Calculated properties

Q: What does r2SCAN+D3 give for amorphous silicon-antimony-selenium (12 at.% Si, 23 at.% Sb and 65 at.% Se) (remark: a learned potential made the glass)?
A: The formation energy is -0.249 eV/atom.

Q: What does r2SCAN give for a-Si16.4Sr11.3Y11.3O61 (remark: a learned potential made the glass)?
A: The formation energy is -3.328 eV/atom.

Q: What does r2SCAN+D3 give for amorphous As27Ge18Si13Se42 (remark: a learned potential made the glass)?
A: The formation energy is -0.127 eV/atom.

Q: What does r2SCAN give for a-Mg18.5Si16.9La4.8O59.7 (remark: a learned potential made the glass)?
A: The formation energy is -3.054 eV/atom.

Q: What does r2SCAN give for a-Si27.9Al3.4La3.1O65.6 (remark: a learned potential made the glass)?
A: The formation energy is -3.003 eV/atom.

Q: What does r2SCAN+D3 give for amorphous germanium-arsenic-tellurium-selenium (8 at.% Ge, 27 at.% As, 14.9 at.% Te and 50 at.% Se) (remark: a learned potential made the glass)?
A: The formation energy is -0.0331 eV/atom.

Q: What does r2SCAN give for a-La18.5Si16.4Al6.2O37.1N21.8 (remark: a learned potential made the glass)?
A: The formation energy is -2.588 eV/atom.

Q: What does r2SCAN+D3 give for amorphous gallium-arsenic-tellurium-selenium (6 at.% Ga, 15 at.% As, 10.3 at.% Te and 68.7 at.% Se) (remark: a learned potential made the glass)?
A: The formation energy is -0.0498 eV/atom.

Task: estimate the r2SCAN result for a-Si22.1Y7.8Sc5.7O64.4 (remark: a learned potential made the glass).
Answer: formation energy -3.21 eV/atom

Task: estimate the r2SCAN result for a-Si24.2La13.6O49.2N13.1 (remark: a learned potential made the glass).
Answer: formation energy -2.787 eV/atom

Task: estimate the r2SCAN+D3 result for amorphous arsenic-tellurium (15 at.% As and 85 at.% Te) (remark: a learned potential made the glass).
Answer: formation energy 0.120 eV/atom

Q: What does r2SCAN+D3 give for amorphous germanium-arsenic-tellurium-selenium (31 at.% Ge, 27 at.% As, 28.1 at.% Te and 13.9 at.% Se) (remark: a learned potential made the glass)?
A: The formation energy is 0.0388 eV/atom.